DFT results

## Si-N bond breaking in silicon oxynitride (modeled by the cluster Si(OSiH3)3-NHSiH3) by H2O with assistance from H3PO4 in aqueous solution, 3 further explicit waters, etchant at 1 mol/L, associative path
LC-ωPBE-D3(BJ)/SMD//B3LYP-D4 results
remark: this method missed its lab check; ωB97M-V's Si-N barriers are far below those from measured etch rates
Gibbs energy barrier at 25 °C (largest rise from the reactants or any minimum reached first): 58.9 kJ/mol
log10 of the Eyring rate per bond in s⁻¹ (25 °C, 1 mol/L of etchant): 2.5

## aqueous-phase scission of the Si-C linkage by HF with H3O⁺ in the SiF3-CH3 cluster representing a low-κ organosilicate dielectric, 3 further explicit waters, etchant at 1 mol/L, its parts already together, associative path
LC-ωPBE-D3(BJ)/SMD//B3LYP-D4 results
remark: this method missed its lab check
Gibbs energy barrier at 25 °C (largest rise from the reactants or any minimum reached first): 155.3 kJ/mol
log10 of the Eyring rate per bond in s⁻¹ (25 °C, 1 mol/L of preassociated etchant): -14.4

## breaking of the Ga-O bond in a cluster model of Ga2O3, Ga(OH)2(H2O)-OGa(OH)2(H2O), on reaction with HCl in the aqueous phase, 3 further explicit waters, etchant at 1 mol/L, its parts already together, a path on which the metal first binds the new group
r²SCAN-D4/SMD//B3LYP-D4 results
remark: this method missed its lab check; the metal has fewer neighbors than in many solids, so may react far more easily than its film; the metal may hold too few waters; ωB97M-V's barriers on metals are below measured ones; forms with a further bridge, which can be much lower, were left out
Gibbs energy barrier at 25 °C (largest rise from the reactants or any minimum reached first): 28.1 kJ/mol
log10 of the Eyring rate per bond in s⁻¹ (25 °C, 1 mol/L of preassociated etchant): 7.9

## aqueous etch step in which HF2⁻ breaks the Si-O bond of the Si(CH3)3-OSi(OH)3 cluster (a model for a silylated oxide or low-k layer), 3 further explicit waters, etchant at 1 mol/L, associative path
LC-ωPBE-D3(BJ)/SMD//B3LYP-D4 results
remark: this method missed its lab check
Gibbs energy barrier at 25 °C (largest rise from the reactants or any minimum reached first): 94.3 kJ/mol
log10 of the Eyring rate per bond in s⁻¹ (25 °C, 1 mol/L of etchant): -3.7

## the aqueous oxidation of the Si-Si bond of SiH2F-SiH3 (a cluster model of silicon) by HO2⁻, 3 further explicit waters, etchant at 1 mol/L, an alternative to the lowest path found, multistep oxidation
ωB97M-V/SMD//B3LYP-D4 results
remark: this method missed its lab check; rough, as a constrained structure stands in for a saddle
Gibbs energy barrier at 25 °C (largest rise from the reactants or any minimum reached first): 33.8 kJ/mol

## wet-etch step in which aqueous HF2⁻ breaks the Si-O bond of the SiO2 cluster model Si(OH)3-OSi(OH)3, 6 further explicit waters, etchant at 1 mol/L, associative path
ωB97M-V/C-PCM//B3LYP-D4 results
remark: this method missed its lab check
Gibbs energy barrier at 25 °C (largest rise from the reactants or any minimum reached first): 42.5 kJ/mol
log10 of the Eyring rate per bond in s⁻¹ (25 °C, 1 mol/L of etchant): 5.3

## acid hydrolysis of the Si–C bond in Si(OH)3-CH2SiH3 (a cluster model of SiC or SiCO) by H3O⁺ in aqueous solution, 2 further explicit waters, etchant at 1 mol/L, an alternative to the lowest path found, direct path with no adduct
LC-ωPBE-D3(BJ)/SMD//B3LYP-D4 results
remark: this method missed its lab check; probably too high, as the hydronium must stay beside the bond
Gibbs energy barrier at 25 °C (largest rise from the reactants or any minimum reached first): 150.8 kJ/mol

## aqueous Si(OH)F2-H + HF reaction (Si-H cleavage), 3 further explicit waters, etchant at 1 mol/L, associative path
r²SCAN-D4/SMD//B3LYP-D4 results
remark: this method missed its lab check
Gibbs energy barrier at 25 °C (largest rise from the reactants or any minimum reached first): 42.4 kJ/mol
log10 of the Eyring rate per bond in s⁻¹ (25 °C, 1 mol/L of etchant): 5.4